r2SCAN run on NiNbO₄(001) surface (space group P2/c), 9.9 Å thick film finished: mean NN distance = 1.860 Å, slab thickness between the outermost nuclei = 9.523 Å, minimum interatomic distance = 1.822 Å
PBE run on SrMgCuSb₂ (space group P3m1), Ge replacing Sb (Ge_Sb) (next to 1 Cu and 3 Mg), 1 of 12 replaced finished: average DOS within approximately ±0.4 eV of the Fermi level = 0.463 states/eV per atom
HSE06 run on SnSi2O6 (space group C2) finished: computed bandgap energy = 5.0 eV
SevenNet-0 (machine-learned potential) run on PtPdSi (space group I4̄m2), Ni replacing Pd (Ni_Pd), 1 of 8 replaced finished: ΔE_sub = 0.4 eV
r2SCAN run on YAlScGaN₄ (space group Cm) finished: atomic volume = 12 Å^3/atom
PBE run on TaRuN (space group P4/nmm), (100) surface, 4.5 Å film finished: work function = 4.4 eV
PET-OMat-S (machine-learned potential) run on PtPd₂NiSi₂Ge₂ (space group Pm) finished: atomic volume = 15 Å^3/atom
PBE run on 1T'-TaTe2 (space group C2/m), (010) surface, 3.6 Å film (remark: doubtful) finished: average DOS within approximately ±0.4 eV of the Fermi level = 0.669 states/eV per atom